Calculations on MgV₂Ni₉ in P4/mmm, no. 123 with r2SCAN yield a nearest-neighbour bond length d(V–Ni) of 2.40 Å, a Ni–Ni nearest-neighbor distance of 2.46 Å and a nearest-neighbour bond length d(Mg–Ni) of 2.51 Å.
Calculations on Ti₃Rh₂Pd₂ in C2/m, no. 12 with r2SCAN yield a nearest-neighbour bond length d(Ti–Rh) of 2.56 Å and a nearest-neighbour bond length d(Ti–Pd) of 2.59 Å.
Calculations on Er₂Al in Pnma, no. 62 with r2SCAN yield a nearest-neighbour bond length d(Er–Al) of 3.02 Å.
With r2SCAN+U, we obtain for Hg3UTe2Br6 in C2/m a nearest-neighbour bond length d(Hg–Te) of 2.73 Å and a nearest-neighbour bond length d(U–Br) of 2.77 Å.